DFT results

When Mg<sub>2</sub>V<sub>3</sub>CN<sub>4</sub> (#166) is calculated with DFT (r2SCAN), the volumetric mass density is 4.91 g/cm^3, the E<sub>hull</sub> (compound itself excluded from the hull) is 42 meV atom⁻¹, the cohesive energy is 5.47 eV atom⁻¹ and the DOS at the Fermi level is 0.31 per eV per atom.
When PrMoC2 (Pnma) is calculated with DFT (r2SCAN), the volumetric mass density is 7.41 g/cm^3, the E<sub>hull</sub> (compound itself excluded from the hull) is 64 meV atom⁻¹ and the DOS at the Fermi level is 0.26 per eV per atom.
Experimentally, GaGeTe (R-3m) has a density of 5.3 g/cm³ (rhombohedral, directly measured, below X-ray density). When GaGeTe (gallium germanium telluride) (#166) is calculated with r²SCAN+rVV10, the volumetric mass density is 5.40 g/cm^3, the E<sub>hull</sub> (compound itself excluded from the hull) is -3 meV atom⁻¹ and the cohesive energy is 3.48 eV atom⁻¹.
We ran DFT (r2SCAN) on CaCu5-type SrCu<sub>5</sub> and found that its volumetric mass density is 7.14 g/cm^3, its E<sub>hull</sub> (compound itself excluded from the hull) is -8 meV atom⁻¹ and its DOS at the Fermi level is 0.48 per eV per atom.
We ran r²SCAN+D4 on Ge<sub>4</sub>TeSe<sub>3</sub> (#156) and found that its volumetric mass density is 5.41 g/cm^3 and its E<sub>hull</sub> (compound itself excluded from the hull) is 14 meV atom⁻¹.
When ScNbN2 (P63/mmc) is calculated with DFT (r2SCAN), the volumetric mass density is 6.38 g/cm^3, the E<sub>hull</sub> (compound itself excluded from the hull) is -110 meV atom⁻¹ and the cohesive energy is 6.87 eV atom⁻¹.
When Li2BeSiTe4 (I-4) is calculated with DFT (r2SCAN), the volumetric mass density is 4.23 g/cm^3, the E<sub>hull</sub> (compound itself excluded from the hull) is -1 meV atom⁻¹ and the cohesive energy is 3.20 eV atom⁻¹.
We ran r²SCAN+D4 on YAu<sub>2</sub>Cl<sub>7</sub> (#1) and found that its volumetric mass density is 4.51 g/cm^3 and its E<sub>hull</sub> (compound itself excluded from the hull) is 60 meV atom⁻¹.
When Sc<sub>3</sub>Ga<sub>5</sub>O<sub>12</sub> (#6) is calculated with DFT (r2SCAN), the volumetric mass density is 4.89 g/cm^3, the E<sub>hull</sub> (compound itself excluded from the hull) is 10 meV atom⁻¹ and the cohesive energy is 5.76 eV atom⁻¹.
In the lab, YVO4 (I41/amd) shows a density of 4.25 g/cm³ (zircon, calculated from X-ray cell). When YVO<sub>4</sub> (yttrium vanadate) (#141) is calculated with DFT (r2SCAN), the volumetric mass density is 4.24 g/cm^3, the E<sub>hull</sub> (compound itself excluded from the hull) is -203 meV atom⁻¹ and the cohesive energy is 6.64 eV atom⁻¹.
We ran r²SCAN+rVV10 on CdSnS3 (R-3) and found that its volumetric mass density is 4.93 g/cm^3, its E<sub>hull</sub> (compound itself excluded from the hull) is 39 meV atom⁻¹ and its cohesive energy is 3.39 eV atom⁻¹.
We ran DFT (r2SCAN) on LaHgCd (P-6m2) and found that its volumetric mass density is 9.33 g/cm^3, its E<sub>hull</sub> (compound itself excluded from the hull) is -2 meV atom⁻¹ and its DOS at the Fermi level is 0.74 per eV per atom.